## KMg2Cd2As3 (R-3m)
PBEsol results
ΔEf: -0.45 eV atom⁻¹